Computed values

crystal & space group & system & theory & remark & result \\
\hline
Ga2Se2Te & I41md & Ag substituting for Ga, 1 in 12 & DFT-HSE06 & doubtful: the cell isn't fully relaxed & substitution energy 2.87 eV \\
W2Mo3S2Se8 & Cm & sheet, 2 layers & r2SCAN+D3(BJ) & - & mean distance to the nearest neighbour 2.476 Å; height between the outermost atoms 9.989 Å; mean spacing of the layers 6.495 Å \\
intermetallic VCuGa$_2$ & P4/mmm & neutral antisite vanadium on the Ga sublattice, calculated in a cell of 32 atoms & HISS & - & density of states within about 0.4 eV of the Fermi level 0.237 states/eV per atom \\
Ti5Ru & P4/mmm & - & DFT-PBEsol & - & density of states within about 0.2 eV of the Fermi level 1.374 states/eV per atom; shear modulus (Hill average) 61.18 GPa; Young's modulus (Hill average) 160.0 GPa; elastic constant C11 255.7 GPa; elastic constant C12 79.08 GPa; elastic constant C13 106.1 GPa \\
Ti$_{5}$Sn$_{3}$ & P6$_{3}$/mcm & Ti-site K (15-fold site), substituted fraction x = 1/20 & DFT-PBEsol & - & density of states within about 0.4 eV of the Fermi level 0.912 states/eV per atom \\
Ag3Cu2 & P4/mmm & (110) surface, 8.0 Å film & r2SCAN+SOC & doubtful: it includes the strain energy of another functional's geometry & surface energy 1.18 J/m2 \\
CsAcTe$_2$ (cesium actinium telluride) & R$\bar{3}$m & - & PET-OMat-S (machine-learned potential) & - & volume 47.0 Å³/atom \\
Al$_3$BN$_2$P$_2$ & P3m1 & $\mathrm{V_{N}}$[0] (next to 1 B), 32-atom supercell, elemental reference states & DFT-PBEsol & - & formation energy 4.39 eV \\
Sr$_2$Cu$_7$AgAs$_4$ (strontium copper silver arsenide) & Cc & dopants far apart & DFT (LDA) & doubtful: it includes the strain energy of another functional's geometry & interaction energy of the pair (negative for attraction) 0.038 eV \\
Ge$_3$Se$_2$Sn$_2$Te$_3$(11$\bar{2}$0) & R3m & 6.3 Å thick film & HISS & - & calculated smallest direct gap 1.213 eV \\
PdAuSb$_2$ (palladium gold antimonide) & - & (10$\bar{1}$0) slab, thickness of about 15 Å, with substitution of the outermost Sb by Bi & optB86b-vdW & - & calculated band gap 0.00 eV \\
HfSnO4 & Cmmm & Bi substituting for Sn, 1 in 8 & optB88-vdW & - & net spin moment of the cell 0.924 μB; largest spin moment on one atom 0.164 μB \\
YPtAu2 & I4/mmm & - & SevenNet-0 (machine-learned potential) & - & elastic constant C11 127.5 GPa; elastic constant C12 131.5 GPa; elastic constant C13 111.0 GPa; elastic constant C33 148.0 GPa; elastic constant C44 16.97 GPa \\
MnPd5Si & P4/mmm & neutral Mn-on-Si antisite, 28-atom cell & PBEsol+DMFT & - & largest lasting moment of a d shell in the paramagnet 4.120 μB; largest instantaneous moment of a d shell 4.199 μB \\
Ti$_2$KF$_7$ & Cmmm & neutral $\mathrm{Ti_{i}}$, vs. pure elements, 30 atoms/cell & DFT-PBEsol & - & formation energy 2.92 eV \\
CdZn5S5Se & Cm & neutral S vacancy (site 1 of 5), 36-atom cell, from the pure elements & DFT-r2SCAN & - & formation energy 3.32 eV \\
IrNiO$_4$ (iridium nickel oxide) & P2/c & (0 0 1) slab, 10.0 Å thick film & DFT-r2SCAN & - & density of states within about 0.2 eV of the Fermi level 0.417 states/eV per atom; spin polarisation near the Fermi level 29.51 %; largest spin moment on one atom 1.309 μB \\
Ni$_9$Al$_3$C (nickel aluminum carbide) & P4/mmm & $\mathrm{Pb_{Al}}$ (site 1 of 2), x_Pb = 8.33% & OFR2 & doubtful: the average over energy may be far from the value at the Fermi level itself, and can even change the other way & density of states within about 0.4 eV of the Fermi level 0.612 states/eV per atom \\
RbCl$_3$ (rubidium chloride) & R$\bar{3}$m & - & DFT-PBEsol & - & mean electronic relative permittivity 2.483; long-wavelength refractive index (mean over directions) 1.576 \\
intermetallic TaRh$_4$Al$_5$ & P4/mmm & $\mathrm{Ge_{Al}}$ (site 1 of 3), 1 out of 20 & DFT-r2SCAN & - & lattice constant a 2.954 Å; lattice constant c 15.93 Å; mean distance from the doped site to its 8 nearest neighbours 2.560 Å; change in volume per atom 0.278 % \\
La8Ge5As & I-4 & neutral C interstitial, 28-atom cell, from the pure elements & DFT-HSE06 & doubtful: it includes the strain energy of another functional's geometry & formation energy 1.54 eV \\
ordered W$_{0.5}$Mo$_{0.5}$Ge$_2$ & Cmmm & - & DFT-PBEsol & - & volume 14.9 Å³/atom \\
Sc2ZnO4 & Fd-3m & In substituting for Zn, 1 in 4 & DFT-r2SCAN & doubtful & net spin moment of the cell 0.208 μB; largest spin moment on one atom 0.036 μB \\
CsCdTlCl$_6$ (cesium cadmium thallium chloride) & P312 & - & DFT-HSE06 & doubtful & hole mass (harmonic mean over directions) 3.764 m_e \\
intermetallic MnPtCuAl(1 1 0) & F$\bar{4}$3m & 10.6 Å thick film & mBEEF & - & density of states within about 0.2 eV of the Fermi level 0.410 states/eV per atom; spin polarisation near the Fermi level -15.36 %; largest spin moment on one atom 4.194 μB \\
Zr$_2$Ti$_4$NbN$_7$ (zirconium titanium niobium nitride) & R$\bar{3}$m & - & r2SCAN+SOC & - & density of states within about 0.4 eV of the Fermi level 0.394 states/eV per atom \\
ZrSnO$_4$ (zirconium tin oxide) & C2/c & (0 0 1) slab, 3.8 Å thick film & DFT-HSE06 & - & calculated band gap 4.32 eV \\
intermetallic Pt$_6$Ni$_2$Al(0 0 1) & C2/m & 7.7 Å thick film & DFT-HSE06 & - & calculated band gap 0.00 eV \\
intermetallic BaPtZn(11$\bar{2}$0) & P$\bar{6}$m2 & 4.4 Å thick film & DFT-HSE06 & doubtful & density of states within about 0.2 eV of the Fermi level 0.345 states/eV per atom \\
CaClO$_2$Y(0 1 0) & C2/m & 3.9 Å thick film & DFT-PBEsol & - & electron affinity 1.97 eV \\
Ti$_6$TaAlC$_4$ (titanium tantalum aluminum carbide) & P$\bar{6}$m2 & $\mathrm{H_{i}}$[0], calculated in a cell of 48 atoms & DFT-HSE06 & - & density of states within about 0.4 eV of the Fermi level 0.346 states/eV per atom \\
chromium disulfide (CrS$_2$) & R3m & 2D slab, number of layers: 1 & LAK & - & electron affinity 5.09 eV \\